First-principles data

an Pt(111) substrate with a pseudomorphic Fe coating (θ = 3 ML) was studied in r2SCAN+rVV10 (remark: the slab's magnetism may be an artefact), where its work function equals 4.30 eV, its d_min between first-ML atoms and substrate Pt equals 2.60 Å, its Bader atomic charge averaged over the first layer equals 0.38 e, its magnitude of the Hirshfeld spin moment per top-layer atom equals 3.08 μ_B and its surface d-band center vs. E_F, top layer equals -1.22 eV.